When an O atom (neighbours Ga at 1.90 Å (which has 5 O), In at 2.16 Å (5 O), In at 2.17 Å (6 O); 3.92 Å from the defect) at an O vacancy (charge 0; the missing O was bonded to 1 In and 2 Ga; nearest metals Ga at 1.4 Å, Ga at 1.7 Å, In at 2.3 Å, Ga at 3.5 Å and Zn at 3.6 Å) in amorphous 2:3:1 indium-gallium-zinc oxide is calculated with r²SCAN ΔSCF (remark: not checked against measurements; a learned potential made the glass), the core-level O 1s binding-energy shift (relative to its element's mean in the defect-free film) is -0.39 eV.
When an O atom (bonded to 2 Si at 1.62 Å with an angle of 130°; 2.8 Å from the defect's centre; 2.4 Å into the amorphous SiO2 from the interface) at an O vacancy (charge 0; 3.8 Å into the amorphous SiO2 from the interface) in a stack of SiO2 on Si(111) is calculated with HSE06 ΔSCF (remark: atoms' shifts narrowly missed their lab check; one small model of the interface), the core-level O 1s binding-energy shift (relative to the same atom without the defect) is 0.10 eV.
When Al_Hf in HfZrO₄ (HZO) [Pc] (polar orthorhombic phase, Hf and Zr in alternate (001) planes, charge -1, atom: O with 1 Al at 2.04 Å, 2 Zr at 2.10 to 2.26 Å and 1 Hf at 2.33 Å, 2.0 Å from the defect) is calculated with r²SCAN ΔSCF (remark: such values missed their lab check), the core-level O 1s binding-energy shift (relative to the same site in the perfect crystal) is -0.49 eV, the core-level O 1s binding-energy shift (relative to the mean over O's sites in the perfect crystal) is -0.26 eV, the initial-state part of the O 1s shift (relative to the same site in the perfect crystal) is -0.47 eV and the final-state (screening) part of the O 1s shift (relative to the same site in the perfect crystal) is -0.02 eV.
We ran r²SCAN ΔSCF on an O atom (neighbours Ga at 1.81 Å (which has 4 O), Zn at 1.93 Å (4 O), Zn at 1.95 Å (4 O)) in a-InGaZnO₄ at a low density of 5.24 g/cm³ (defect-free, quenched sample 5) (remark: not checked against measurements; a learned potential made the glass) and found that its core-level O 1s binding-energy shift (relative to its element's mean in the defect-free film) is -0.62 eV.
We ran PBEsol ΔSCF on r²SCAN geometries on a V_Si-Hᵢ pair in low quartz (silicon dioxide) (charge -1, atom: O with 1 H at 1.07 Å and 1 Si at 1.58 Å, 1.1 Å from the defect) (remark: such values missed their lab check) and found that its core-level O 1s binding-energy shift (relative to the perfect crystal) is -2.40 eV.
When an O atom (in CO; bonded to C) of reacted COS (split into CO (on Ir) and S (on Ir)) on Ir(111)-(2×2)-O (θ = 1/4, fcc sites) (coverage 0.98 per nm²) is calculated with RPBE ΔSCF on r²SCAN+rVV10 geometries (remark: not checked against measurements; other products may be lower), the core-level O 1s binding-energy shift (relative to O bonded to C in gaseous COS, after adding the adsorbate-free surface's work function) is -2.67 eV.
We ran PBEsol ΔSCF on HSE06 geometries on an O atom (bonded to 2 Si at 1.61 to 1.63 Å with an angle of 167°; 1.6 Å from the defect's centre; 0.4 Å into the amorphous SiO2 from the interface) at a Si dangling bond (backed by one Ge, one O and one Si) (charge 0; spin moment 1 μB; 0.7 Å into the Si0.5Ge0.5 from the interface) in a stack of SiO₂/Si₀.₅Ge₀.₅(001) strained to Si (remark: atoms' shifts narrowly missed their lab check; one small model of the interface; the alloy is an ordered stand-in; the mean of any spin-split line) and found that its core-level O 1s binding-energy shift (relative to the same atom without the defect) is -0.05 eV.
We ran r²SCAN ΔSCF on an O atom (neighbours Zn at 1.84 Å (which has 4 O), Zn at 1.96 Å (4 O), Zn at 2.00 Å (5 O), In at 2.54 Å (5 O)) in a-InZnO (In:Zn = 1:5) (defect-free, quenched sample 2) (remark: not checked against measurements; a learned potential made the glass) and found that its core-level O 1s binding-energy shift (relative to its element's mean in the defect-free film) is -0.26 eV.
We ran r²SCAN ΔSCF on an O atom (neighbours In at 2.06 Å (which has 6 O), In at 2.12 Å (5 O), In at 2.13 Å (6 O), In at 2.18 Å (6 O)) in amorphous 3:2:1 indium-gallium-zinc oxide (defect-free, quenched sample 1) (remark: not checked against measurements; a learned potential made the glass) and found that its core-level O 1s binding-energy shift (relative to its element's mean in the defect-free film) is -0.38 eV.
We ran HSE06 ΔSCF on r²SCAN geometries on an O atom (neighbours Ga at 1.84 Å (which has 4 O), Zn at 2.19 Å (4 O), In at 2.26 Å (5 O), In at 2.35 Å (5 O); 2.91 Å from the defect) at an O vacancy (charge 0; the missing O was bonded to 2 In, 1 Ga and 1 Zn; nearest metals Ga at 1.7 Å, In at 2.0 Å, In at 2.2 Å, Zn at 2.2 Å and Zn at 3.1 Å) in amorphous 2:1:1 indium-gallium-zinc oxide (remark: not checked against measurements; a learned potential made the glass; it may ionize in a larger cell) and found that its core-level O 1s binding-energy shift (relative to its element's mean in the defect-free film) is 0.21 eV.
We ran HSE06 ΔSCF on r²SCAN geometries on an O atom (neighbours Zn at 1.90 Å (which has 4 O), Zn at 1.92 Å (4 O), Zn at 1.93 Å (4 O), In at 2.25 Å (5 O); 2.66 Å from the defect) at interstitial H (charge -1; as H on metal; nearest metals In at 1.8 Å, Ga at 2.2 Å, Zn at 2.3 Å, In at 3.1 Å and In at 3.3 Å) in amorphous 3:1:2 indium-gallium-zinc oxide (remark: not checked against measurements; a learned potential made the glass; usually not the lowest form at this charge; without the cell's charged background, about 0.2 eV higher per unit of positive charge) and found that its core-level O 1s binding-energy shift (relative to its element's mean in the defect-free film) is -0.32 eV.
We ran PBEsol ΔSCF on HSE06 geometries on an O atom (bonded to 1 H at 0.97 Å and 2 Hf at 2.23 to 2.25 Å; bonded to the added H; at the interface) at interstitial H (charge +1; 0.4 Å into the amorphous HfO2 from the interface) in a stack of amorphous HfO₂ on an amorphous InGaZnO₄ substrate (remark: atoms' shifts narrowly missed their lab check; one small model of the interface; includes a wider rearrangement of the stack) and found that its core-level O 1s binding-energy shift (relative to the mean line inside the amorphous InGaZnO4 without the defect) is 0.81 eV, its initial-state part of the O 1s shift (relative to the mean line inside the amorphous InGaZnO4 without the defect) is 0.00 eV and its final-state (screening) part of the O 1s shift (relative to the mean line inside the amorphous InGaZnO4 without the defect) is 0.81 eV.